First-principles data

Task: estimate the HSE06-D3(BJ)//r²SCAN+rVV10 with a CCSD(T) cluster correction result for the reaction O-AlEt(OH)* + H2O → O-Al(OH)2* + C2H6 (co-reactant's ligand exchange; following O-H* + AlEt3 → O-AlEt2* + C2H6 and then O-AlEt2* + H2O → O-AlEt(OH)* + C2H6; the grafted Al is bonded to one O and one OH of the surface) on (101) surface of α-cristobalite SiO₂ with 4.9 Q³ silanols per nm² (cell area 1.63 nm²) (remark: r2SCAN+rVV10 missed its lab check on barriers).
Answer: transition-state energy above the adsorbed reactants 1.56 eV, barrier height measured from the separated reactants 0.53 eV and reverse barrier from the adsorbed products 2.37 eV